Computed values

When AgLi in P4/mmm is calculated with PET-OMat-S (machine-learned potential), the E_form is -0.23 eV per atom.
We ran DFT (LDA) on CdZnSSe in Amm2 and found that its E_form is -0.37 eV per atom.
When Hf5ZrN6 in P-3m1 is calculated with DFT-PBEsol (remark: doubtful: it includes the strain energy of another functional's geometry), the E_form is -2.07 eV per atom.
We ran LAK on HfVO4 in Cmmm (remark: doubtful: it includes the strain energy of another functional's geometry) and found that its E_form is -3.29 eV per atom.
We ran DFT-PBE on Li4GeSiSe6 in Cm and found that its E_form is -0.84 eV per atom.
We ran PET-OMat-S (machine-learned potential) on InSn5 in F222 and found that its E_form is 0.02 eV per atom.
When FeGeSi in Fmmm is calculated with MACE-MPA-0 (machine-learned potential), the E_form is -0.11 eV per atom.
When PtTiMo2Te8 in Pmm2 is calculated with DFT (r2SCAN) (remark: doubtful: it includes the strain energy of another functional's geometry), the E_form is -0.27 eV per atom.
We ran PBE+D3(BJ) on Hf3ZrS5Se3 in Cm and found that its E_form is -1.55 eV per atom.
We ran DFT-PBE on ThMn12-type Be12Ti and found that its E_form is -0.17 eV per atom.
When LiBiPb2O6 in P4/mmm is calculated with SevenNet-l3i5 (machine-learned potential), the E_form is -0.82 eV per atom.
We ran DFT-PBE on Dy2CoP2 in P-3m1 and found that its E_form is -1.26 eV per atom.
In the lab, NiSi (Pnma) shows a formation enthalpy of -20.6 kcal/mol (298 K). We ran DFT (LDA) on MnP-type NiSi in Pnma (remark: doubtful: it includes the strain energy of another functional's geometry) and found that its E_form is -0.59 eV per atom.
When RuSe2 (Pa-3) is measured, the formation enthalpy is -161.5 kJ/mol, or -0.5579 eV/atom (pyrite type, 298 K). When RuSe2 in Pa-3 is calculated with PBE+D3(BJ), the E_form is -0.48 eV per atom.
We ran LAK on CdZnSe2 in P-4m2 (remark: doubtful: it includes the strain energy of another functional's geometry) and found that its E_form is -0.83 eV per atom.
We ran DFT-PBE on CuGaSn in I4mm and found that its E_form is 0.12 eV per atom.
When PtPd2NiSi4 in Pm is calculated with LAK (remark: doubtful: it includes the strain energy of another functional's geometry), the E_form is -0.36 eV per atom.
When MnAu in Pm-3m is calculated with DFT-PBE (remark: not the ground state), the E_form is -0.03 eV per atom.
We ran optB88-vdW on Hg5Se4Te in Imm2 and found that its E_form is -0.12 eV per atom.
We ran AM05 on WMoO6 in Pmm2 (remark: doubtful: it includes the strain energy of another functional's geometry) and found that its E_form is -1.98 eV per atom.
We ran SevenNet-l3i5 (machine-learned potential) on SnZn2Se2Te in P-3m1 and found that its E_form is -0.32 eV per atom.
We ran AM05 on AgCuSn8 in C222 and found that its E_form is -0.02 eV per atom.
When SrNiOS in Pmmm is calculated with DFT-PBE, the E_form is -1.18 eV per atom.
When Cd2ZnS3 in Imm2 is calculated with SevenNet-0+D3(BJ) (machine-learned potential), the E_form is -0.73 eV per atom.